With PBEsol, we obtain for the point defect Vac_Cd^0 in orthorhombic Cd2HgS2Te in Imm2 (supercell size: 30 atoms) a calculated maximum gap around the Fermi energy of 0.399 eV and a calculated gap between the highest occupied and lowest unoccupied levels of 0.000 eV.

With r2SCAN, we obtain for Lu substituting for Ba in scheelite-type BaWO4 in I41/a (1 in 4) a calculated maximum gap around the Fermi energy of 3.386 eV and a calculated gap between the highest occupied and lowest unoccupied levels of 0.464 eV.